Calculated properties

crystal & space group & case & measured & theory & theoretical electronic band gap [eV] \\
\hline
PbSnS3 & Pnma & start: r²SCAN & band gap = 1.05 eV (orthorhombic) & GW (G₀W₀@r²SCAN) & 1.78 \\
Ba$_2$LaTaO$_6$ & P2$_1$/c & - & - & hybrid DFT (HSE06) & 5.11 \\
TlSrHfTaO$_6$ & F$\bar{4}$3m & - & - & DD-r²SCANH with spin-orbit coupling & 3.34 \\
Rh$_4$Sn$_3$Sb$_6$Se$_3$ & R3 & - & - & hybrid DFT (HSE06) & 0.42 \\
W$_4$Co$_3$B$_2$ & Cmmm & - & - & DFT (r2SCAN) & 0.00 \\
CuZn$_2$GaSe$_4$ & I$\bar{4}$ & - & - & r²SCANh & 1.61 \\
CuAl$_3$As$_2$Se$_2$ & P$\bar{4}$m2 & - & - & hybrid DFT (HSE06) & 2.03 \\
Rb₃MnH₅ & I4/mcm, tetragonal & - & - & r²SCAN+rVV10 & 2.72 \\